r²SCAN predicts that Mg2Ti3AlB12 in P6/mmm has a K<sub>0</sub> of 206 GPa. r²SCAN+rVV10 gives TiOsP in P-62m a K<sub>0</sub> of 262 GPa.